DFT results

When the etch step CHF3(g) → CHF2 (on 1 Mg and 1 O) + F (on 1 Mg) (CHF3 breaking its C-F bond) on bare MgO(100) (1.41 nm² cell) is calculated with r2SCAN+rVV10 (remark: charges from the smooth valence density), the AIM atomic charge of the reacting Mg at the TS geometry is 1.69 e, the AIM atomic charge of the reacting O at the TS geometry is -1.38 e, the AIM atomic charge of the reacting C at the TS geometry is 1.54 e and the AIM atomic charge of the reacting F at the TS geometry is -0.68 e.